First-principles data

Calculations on a silver interstitial (Ag_i) in 4H-silicon carbide in P63mc, no. 186 (4H polytype, charge 0, spin 1/2, about Cs symmetry, nucleus: Ag with 5 C at 2.00 to 2.44 Å and 5 Si at 2.15 to 2.46 Å, part of the defect, 2.15 Å from the atom with the most spin) with PBEsol on HSE06 geometries (remark: transition-metal guests' couplings missed their lab check; this charge is never the stable one) yield a Fermi contact term a for ¹⁰⁷Ag of 6.02 MHz and a (A∥ − A_iso)/2 for ¹⁰⁷Ag of -3.77 MHz.
Calculations on Ti on Y's site in cubic Y2O3 in Ia-3 (on the Y site with 6 O neighbours at a mean 2.28 Å, net spin 1 μB at charge 0 and 2 μB at charge -1) with HSE06 (remark: from an extrapolated curve; such values missed their lab check) yield an E(q = -1, Req of q = 0) − E(q = -1, Req of q = -1) of 1.14 eV and a Huang–Rhys factor S for relaxation in charge state -1 from the geometry of charge state 0 of 21.